Computed values

1T-hafnium disulphide, I on the S site | HSE06 (remark: a less sure level; may be too deep; this method missed its lab check) | (0/+1) defect level above the top of the valence band 1.72 eV | (0/+1) defect level below the bottom of the conduction band 0.14 eV